Simulation summary

crystal	system	theory	remark	charge state of lowest formation energy over the whole Si band gap [e]
regular Si-Si bond near the interface of SiO2 on Si(001) under 1.5% biaxial tension	Δz = 1.6 Å into Si from interface 1, bonded to 1 O, 3 Si	HISS	one site in one model; shallow levels aren't counted	0.00